| Crystal | Space group | System | Functional | Result |
|---|---|---|---|---|
| rhombohedral Nb₂GeSe₂ | R3̄m | uniaxial [11̄00] strain of -3.6%, laterally clamped | OFR2 | theoretical electronic band gap 0.0 eV |
| orthorhombic Ta₂O₅ | Cmmm | [001], [100] shear strain component = +1.8% | HSE06 | mean nearest-neighbor separation 1.931 Å; shortest Ta–neighbor distance in the first coordination shell 1.897 Å; distance from Ta to its farthest first-shell neighbor 2.198 Å |